OH-terminated m-HfO2(001) (7.6 bridging OH nm⁻²), surface O atom (bonded to 2 Hf, and to C of the adsorbate; accepting an H bond from O; 0.1 Å below the adsorbate-free surface's top heavy atom) beside intact adsorbed hexafluoroacetylacetone (enol), areal coverage of 0.95 per square nanometer
functional: PBEsol ΔSCF on r²SCAN+rVV10 geometries
remark: its lab check passed, but had no case like this; at best metastable, as a reacted form is lower
core-level O 1s binding energy (from the vacuum level of the adsorbate-free surface, calibrated to one measured line): 537.09 eV
core-level O 1s binding-energy shift (relative to the substrate's own line): 1.69 eV